Crystal  System  Functional  Remark  Result
amorphous SiOCN with 11 at.% H (Si<sub>40</sub>O<sub>40</sub>N<sub>18</sub>C<sub>10</sub>H<sub>14</sub> model)  reaction Si-C + H2S → Si-SH + H-C of one molecule with one Si-C bond, at one 1.86 Å bond picked as typical, with the attacked Si bonded to 2 O, 1 N and 1 C, and the leaving C to 2 H and 2 Si at angles of 109°, 110° and 112° to the bond  transition-state theory on r²SCAN+rVV10  not checked against measurements; the glass is a bond-switching model; may be several orders of magnitude too high; no tunnelling or back reaction  log10 of the rate constant in s⁻¹ (once the molecule is beside the bond, 25 °C) -42.4; log10 of the rate per bond in s⁻¹ (in equilibrium with the gas at 1 bar, 25 °C) -42.4
Cl out-diffusion at the Ni/Si-terminated NiSi(111) surface  axes b < a < c, 1.3 Cl atoms/nm², from its most stable site 2.15 to 4.3 Å deep to that on the surface  rev-vdW-DF2 + harmonic transition-state theory  not checked against measurements; a whole plane shifted sideways, so it may depend on the slab's size; metastable, as a structure with a displaced host atom lies over 1 eV lower; rough, as the saddle is mainly a motion of other atoms; the saddle leads to a state with a displaced host atom; almost no barrier, so only a formal rate  log10 of the rate constant in s⁻¹ (200 °C) 12.4; log10 of the rate constant in s⁻¹ (300 °C) 12.4; log10 of the rate constant in s⁻¹ (400 °C) 12.4
inward hopping of H at the Si termination of ZrSi<sub>2</sub>(021)  axes c < a < b, the most weakly bound atom of an adsorbed layer of 9.8 H atoms/nm² (6 per cell), with the others left on the surface, from its most stable site up to 2.58 Å deep to that 2.58 to 5.16 Å deep, no tunneling  BEEF-vdW + harmonic transition-state theory on rescaled rev-vdW-DF2 geometries and vibrations  not checked against measurements  log10 of the rate constant in s⁻¹ (200 °C) 9.5; log10 of the rate constant in s⁻¹ (300 °C) 10.2; log10 of the rate constant in s⁻¹ (400 °C) 10.6
B diffusing outward at the Cu(110) surface  1.8 B atoms/nm², from its most stable site 2.15 to 4.3 Å deep to that up to 2.15 Å deep  rev-vdW-DF2 + harmonic transition-state theory  not checked against measurements  log10 of the rate constant in s⁻¹ (200 °C) 9.0; log10 of the rate constant in s⁻¹ (300 °C) 9.8; log10 of the rate constant in s⁻¹ (400 °C) 10.3
carbon in-diffusion at the stepped Ru(10-15) surface  1.0 C atoms/nm², from its most stable site on the surface to that up to 2.15 Å deep  rev-vdW-DF2 + harmonic transition-state theory  this method missed its lab check; a lower route may have been missed  log10 of the rate constant in s⁻¹ (200 °C) 2.8; log10 of the rate constant in s⁻¹ (300 °C) 4.6; log10 of the rate constant in s⁻¹ (400 °C) 5.8
a-La<sub>2</sub>Si<sub>2</sub>O<sub>7</sub>  reaction Si-O + HF → Si-F + H-O of one molecule with one Si-O bond, at one 1.61 Å bond picked as typical, with the attacked Si bonded to 4 O, and the leaving O to 1 Si and 3 La at angles of 94°, 96° and 145° to the bond  transition-state theory on r²SCAN+rVV10  not checked against measurements; a learned potential made the glass; other bonds change too; the search is unsure in glasses with a metal; includes the molecule's move from another atom, where it may react more easily; rough, as the saddle's unstable mode wasn't resolved; the attacked bond doesn't fully break; no tunnelling or back reaction  log10 of the rate constant in s⁻¹ (once the molecule is beside the bond, 400 °C) 3.2; log10 of the rate constant in s⁻¹ (once the molecule is beside the bond, 900 °C) 7.1
amorphous hydrogenated silicon carbide (a-SiC:H) containing 42 at.% hydrogen (Si<sub>40</sub>C<sub>44</sub>H<sub>60</sub> model)  reaction Si-H + CH3OH → Si-OCH3 + H2 of one molecule with one Si-H bond, at one 1.49 Å bond picked for a low transition state, with the attacked Si bonded to 1 H and 3 C, and the leaving H to 1 Si  transition-state theory on r²SCAN+rVV10  not checked against measurements; the glass is a bond-switching model; may be several orders of magnitude too high; no tunnelling or back reaction  log10 of the rate constant in s⁻¹ (once the molecule is beside the bond, 25 °C) -11.9; log10 of the rate per bond in s⁻¹ (in equilibrium with the gas at 1 bar, 25 °C) -13.3
Si<sub>28</sub>B<sub>6</sub>P<sub>4</sub>O<sub>75</sub> model of BPSG with three B and two P for every 14 Si  reaction P=O + H2 → P(H)-OH of one molecule with one P=O bond, at one 1.45 Å bond picked as typical, with the attacked P bonded to O at 1.45, O at 1.57, O at 1.57 and O at 1.58 Å, and the double bond's O to 1 P  transition-state theory on r²SCAN+rVV10  not checked against measurements; the glass is a bond-switching model; may be several orders of magnitude too high; no tunnelling or back reaction  log10 of the rate constant in s⁻¹ (once the molecule is beside the bond, 25 °C) -27.0; log10 of the rate per bond in s⁻¹ (in equilibrium with the gas at 1 bar, 25 °C) -30.6